1. 2H-moly disulfide, silver atom occupying a molybdenum lattice site: r2SCAN+rVV10 with HSE06 band edges (remark: a further charge may be stable) lowest stable charge -2 e
2. amorphous gallium-zinc oxide (5:1 Ga:Zn), O atom (neighbours Ga at 1.84 Å (which has 4 O), Ga at 1.89 Å (3 O), Ga at 1.91 Å (5 O); 3.19 Å from the defect) at an O vacancy (charge +1; the missing O was bonded to 1 Ga and 2 Zn; nearest metals Ga at 1.9 Å, Zn at 2.3 Å, Zn at 2.5 Å, Ga at 3.3 Å and Ga at 3.5 Å): HSE06 on r2SCAN geometries (remark: not checked against measurements; a learned potential made the glass; this form is never the stable one in HSE06) isotropic ¹⁷O hyperfine coupling -61.3 MHz, principal ¹⁷O hyperfine value (smallest in size) -52.3 MHz, principal ¹⁷O hyperfine value (middle in size) -52.8 MHz, principal ¹⁷O hyperfine value (largest in size) -78.8 MHz
3. gas-phase SiCl₃⁺ production via e⁻ + SiCl₃(NH₂) → SiCl₃⁺ + NH₂ + 2e⁻: B2GP-PLYP-D3(BJ)//ωB97X-D3(BJ) (remark: not checked against measurements) thermochemical threshold energy at 0 K 12.45 eV
4. Mo(110) with one threefold-site O atom per two top-layer Mo atoms (2×1 periodicity), C atom (bonded to 3 C) of intact adsorbed benzaldehyde, coverage 0.89 × 10¹⁴ cm⁻²: r2SCAN on r2SCAN+rVV10 geometries Bader charge of C (ground state) -0.07 e, Bader charge of C (with the core hole, counting its charge) -1.24 e, adsorbate's gain of Bader electrons with the core hole (which overstates the charge transfer) 0.59
5. Ta_5 cluster supported on a WS₂ monolayer, lowest-energy isomer identified, without surface reaction: rev-vdW-DF2 (remark: the same calculation in r2SCAN+rVV10 missed its lab check; rests on an intact structure that is metastable against reacting with the surface) energy to detach one atom as an isolated adatom 4.10 eV
6. Ni₂MgLa₂ in P4/mbm, geometry optimized at the r²SCAN level: HSE06 + Boltzmann transport with a constant mean free path (remark: the same calculation in r2SCAN missed its lab check) ordinary weak-field Hall coefficient at 295 K (negative if electron-like) (field along a) -0.754 ×10⁻¹⁰ m³/C, ordinary weak-field Hall coefficient at 295 K (negative if electron-like) (field along c) -1.44 ×10⁻¹⁰ m³/C, ordinary weak-field Hall coefficient at 295 K (negative if electron-like) (averaged over directions) -0.981 ×10⁻¹⁰ m³/C
7. a free-standing (11-20) film of 10 cation layers cut from wurtzite (P63mc) GaN, with 1 NH3 taken up on each face per 29 Å² cell: r2SCAN+rVV10 (remark: not checked against measurements) spacing between cation layers 1 and 2 (counted from the surface, mean of both faces) 1.497 Å, spacing between cation layers 2 and 3 (counted from the surface, mean of both faces) 1.615 Å, spacing between cation layers 3 and 4 (counted from the surface, mean of both faces) 1.584 Å, spacing between cation layers 4 and 5 (counted from the surface, mean of both faces) 1.593 Å, spacing between cation layers 5 and 6 (counted from the surface, mean of both faces) 1.589 Å
8. the gas-phase dissociative ionization e⁻ + (SiF3)2O → SiF3OSiF2 + F⁺ + 2 e⁻, parent molecule: hexafluorodisiloxane: CCSD(T)//ωB97X-D3(BJ) (remark: not checked against measurements) thermochemical threshold energy at 0 K 24.42 eV
9. gas-phase ion-pair formation e⁻ + W(O)Me2 → W(O)Me⁺ + CH3⁻ + e⁻: B2GP-PLYP-D3(BJ)//ωB97X-D3(BJ) (remark: not checked against measurements; a ground state's spin is unsure) thermochemical threshold energy at 0 K 10.70 eV
10. SiCl/Rh(111), surface cell area 1.01 nm²: rev-vdW-DF2 work function (5.0 per nm²) 5.18 eV, mean Bader charge per adsorbate (5.0 per nm²) 0.82 e, work function (6.0 per nm²) 5.17 eV, mean Bader charge per adsorbate (6.0 per nm²) 0.81 e, work function (7.0 per nm²) 5.13 eV, mean Bader charge per adsorbate (7.0 per nm²) 0.81 e
11. gas-phase reaction between BCl₃ and SiCl₂ yielding the insertion product BCl₂SiCl₃: CCSD(T)//ωB97X-D3(BJ) reaction enthalpy at 298 K -145.2 kJ/mol
12. amorphous In-Ga oxide (In:Ga = 1:5), Ga atom (bonded to 4 O; to 5 O without the defect; 2.20 Å from the defect) at an O vacancy (charge +2; the missing O was bonded to 1 In and 3 Ga; nearest metals In at 2.0 Å, Ga at 2.2 Å, Ga at 2.4 Å, Ga at 2.8 Å and Ga at 3.3 Å): LAK on r2SCAN geometries (remark: such values missed their lab check; a learned potential made the glass; includes a lasting rearrangement of the glass) quadrupole coupling C_Q of ⁷¹Ga 17.9 MHz
13. Cu (111), bare, reaction 2 C6H5S* → (C6H5S)2 at a full inhibitor layer of benzenethiol (bound by PhSH → C6H5S* + ½ H2; 5.4 per nm²), 1.48 nm² supercell: transition-state theory on optB88-vdW//r2SCAN+rVV10 (remark: r2SCAN+rVV10 missed its lab check on layers' densities and losses; from a constrained structure, not a true saddle; the loss may only thin the layer; with estimated vibrations) log10 of the net rate per site in s⁻¹, ignoring competing reactions (150 °C) -5.7, log10 of the net rate per site in s⁻¹, ignoring competing reactions (250 °C) -2.0, log10 of the net rate per site in s⁻¹, ignoring competing reactions (350 °C) 0.5, log10 of the net rate per site in s⁻¹, ignoring competing reactions (450 °C) 2.3
14. CH₄(ads) on HfSi(210) (Si-term., b < c < a): detailed balance with unit sticking on rev-vdW-DF2 (remark: this method missed its lab check on binding energies) log10 of the desorption rate constant in s⁻¹ (200 °C) 11.5, log10 of the desorption rate constant in s⁻¹ (300 °C) 11.9, log10 of the desorption rate constant in s⁻¹ (400 °C) 12.1
15. freestanding ZrO₂ membrane with (110) faces and 8 cation layers, derived from the monoclinic P21/c polymorph, surface peroxide formed by adding 3 O to each face of the 39 Å² cell: r2SCAN+rVV10 (remark: not checked against measurements) effective coordination number in cation layer 1 (counted from the surface, mean of both faces) 6.4, effective coordination number in cation layer 2 (counted from the surface, mean of both faces) 7.5, effective coordination number in cation layer 3 (counted from the surface, mean of both faces) 6.6, effective coordination number in cation layer 4 (counted from the surface, mean of both faces) 6.7
16. the reaction MoCl2* → MoCl* + Cl* on Mo/Si-terminated tetragonal MoSi2(110): harmonic transition-state theory on optB88-vdW//rev-vdW-DF2 (remark: the same calculation in rev-vdW-DF2 missed its lab check on barriers) log10 of the forward rate constant in s⁻¹ (200 °C) 4.5, log10 of the forward rate constant in s⁻¹ (300 °C) 5.9, log10 of the forward rate constant in s⁻¹ (400 °C) 7.0, log10 of the backward rate constant in s⁻¹ (300 °C, per site at unit coverages) 10.0